Calculated properties

solid Ti2(C6H15NSi)2(NMe2)4 (C6H15NSi has SMILES CC(C)(C)[Si](C)(C)[N-2]), molecular solid, P21/c, 2 f.u. per primitive cell; r2SCAN+rVV10//rev-vdW-DF2 (remark: the same calculation in rev-vdW-DF2 missed its lab check on differences between like compounds; melting and decomposition are ignored); log10 of the vapor pressure in Pa (25 °C): -7.7; log10 of the vapor pressure in Pa (125 °C): -0.9; log10 of the vapor pressure in Pa (175 °C): 1.3; log10 of the vapor pressure in Pa (225 °C): 3.0; sublimation temperature at a vapor pressure of 1 Torr: 471 K
gaseous Ni(OH)2, name: dihydroxonickel; r2SCAN-D4//ωB97X-D3(BJ) (remark: not checked against measurements); vertical ionization energy: 9.98 eV; adiabatic ionization energy: 9.71 eV; vertical electron affinity: 1.33 eV; adiabatic electron affinity: 1.54 eV; anion vertical detachment energy: 1.76 eV
amorphous SiO2 with a surface F coverage of 4.1 nm⁻², etch step (*O)2SiF2 + CF4(g) → (*O)SiF3 + *OCF3 (CF4 breaking the Si-O back bond), 1.45 nm² slab cell, reaction at the Si with starting bonds of 1.56 and 1.58 Å to F and 1.60 and 1.61 Å to O, of which the 1.61 Å one is cleaved; rev-vdW-DF2//r2SCAN+rVV10 (remark: not checked against measurements; an adsorbed atom ends beneath the surface; one patch of a glass that a learned potential made; one site of one small amorphous model; the surface is metastable, as it has a lower form); reaction energy (from the separated reactants to the product, at the best site found): 0.03 eV
Y_i in amorphous Si3N4, total charge +2, E_F halfway between the band edges, sample mean over cells with the metal at each cell's lowest-energy site; PBEsol on r2SCAN geometries (remark: not checked against measurements; a learned potential made the glass; the guest binds to a flaw of the glass in some cells; charge or spin leaves the guest in some cells; an electronic state is unsure; the glass settled further in some cells); solution energy (against bulk Y): -0.77 eV; solution energy (against a free Y atom): -5.38 eV
isolated slab with 6 metal-atom layers built from bulk ferroelectric Pca21 Hf0.5Zr0.5O2 in the (010) orientation, [001] polar axis, layer-by-layer Hf/Zr ordering, biaxial strain ε = +3%, adsorbate-free; r2SCAN+rVV10 (remark: this method missed its lab check); change from the bulk in the spacing between cation layers 1 and 2 (counted from the surface, mean of both faces): -5.1 %; change from the bulk in the spacing between cation layers 2 and 3 (counted from the surface, mean of both faces): 0.6 %; change from the bulk in the spacing between cation layers 3 and 4 (counted from the surface, mean of both faces): -1.9 %
charge-compensated Gd/Si co-doped polar orthorhombic ZrO2 (Pca2_1) with Gd on 6.25% and Si on 3.12% of cation sites and vacancies on 1.56% of O sites, fully relaxed (zero stress), one Zr29Gd2SiO63 SQS realization, single ferroelectric domain, Voigt axes 1 ∥ long lattice vector and 3 ∥ P counted from fluorite; DFT-PBEsol (remark: not checked against measurements); elastic constant C11: 314 GPa; elastic constant C22: 355 GPa; elastic constant C33: 354 GPa; elastic constant C23: 124 GPa; elastic constant C13: 112 GPa; elastic constant C12: 131 GPa
loss of one H atom from adsorbed CH2CCHC to the Ru(10-11) surface, leaving CHCCHC* and H*; harmonic transition-state theory on optB88-vdW//rev-vdW-DF2 (remark: the same calculation in rev-vdW-DF2 missed its lab check on barriers); log10 of the forward rate constant in s⁻¹ (200 °C): 9.9; log10 of the forward rate constant in s⁻¹ (300 °C): 10.5; log10 of the forward rate constant in s⁻¹ (400 °C): 10.9; log10 of the backward rate constant in s⁻¹ (300 °C, per site at unit coverages): 7.1
ZrO2:Ge (9.38 cat%) in the monoclinic P21/c phase, stress-free, Zr29Ge3O64 SQS supercell, one configuration; r2SCAN+rVV10 (remark: not checked against measurements; the monoclinic phase is strongly distorted); mean optical permittivity: 4.80
gaseous 1-methoxy-2-methyl-2-propanol (Hmmp), C atom (bonded to 2 H, O and C), isolated molecule; r2SCAN on r2SCAN+rVV10 geometries; Bader charge of C (ground state): 0.51 e; Bader charge of C (with the core hole, counting its charge): -0.56 e
a-InGaZnO4 (cooling rate 270 K/ps), O atom (bonded to 2 In and 2 Ga; 3.36 Å from the defect) at interstitial H (charge +1; as a hydroxyl; nearest metals Ga at 2.4 Å, In at 2.6 Å, In at 2.8 Å, Zn at 2.9 Å and Ga at 3.1 Å); HSE06 on r2SCAN geometries (remark: such values missed their lab check; a learned potential made the glass); quadrupole coupling C_Q of ¹⁷O: -2.95 MHz
single Ru adatom on the W_0.75Sb_0.25 top layer of W(110); transition-state theory on RPBE with r2SCAN+rVV10's prefactor (remark: not checked against measurements; the adatom is metastable, as it's lower once it enters or rearranges the surface; the adatom is partly embedded, or the surface buckles under it; the added element's arrangement is assumed); rate per path of hopping in the second easiest direction (25 °C): 8.4e-09 s⁻¹; rate per path of hopping in the second easiest direction (100 °C): 0.00011 s⁻¹; rate per path of hopping in the second easiest direction (250 °C): 5.5 s⁻¹; rate per path of hopping in the second easiest direction (400 °C): 2200 s⁻¹
gaseous BH3(thf), name: trihydrido(tetrahydrofuran)boron; PBE0-D3(BJ)//ωB97X-D3(BJ) (remark: not checked against measurements); vertical ionization energy: 9.98 eV; adiabatic ionization energy: 8.39 eV